Simulation summary

With r2SCAN+rVV10, we obtain for a surface S atom (bonded to H and Zn, and to Hf of the adsorbate; accepting an H bond from S, donating an H bond to S; level with the adsorbate-free surface's top heavy atom) beside reacted HfCl4 (turned into Cl4H2HfS (with H2S from the slab, on S and Zn)) on cubic (zinc-blende) ZnS(110) with a 1:1 H2S:top-layer Zn ratio, one third of the H2S split to SH + H (coverage 0.82 × 10¹⁴ cm⁻²) (remark: the surface is metastable, as it has a lower form; other products may be lower) a bond length S-H of 1.35 Å, a bond length S-Zn of 2.32 Å, a bond length S-Hf (to the adsorbate) of 2.71 Å, a hydrogen-bond length from H to its acceptor (donated to S) of 2.70 Å and a hydrogen-bond length from H to its acceptor (accepted from S) of 2.66 Å.

Calculations on an S atom (in SH; bonded to H, and to 2 Ga of the surface) of reacted H2S (split into SH (on Ga) and H (on O)) on adsorbate-free β-Ga2O3(010) (coverage 0.73 × 10¹⁴ cm⁻²) with r2SCAN+rVV10 (remark: the surface is metastable, as it has a lower form; other products may be lower) yield a bond length S-H of 1.35 Å, a shortest bond length S-Ga (to the surface) of 2.34 Å, a longest bond length S-Ga (to the surface) of 2.41 Å and a height above the adsorbate-free surface's top heavy atom of 1.6 Å.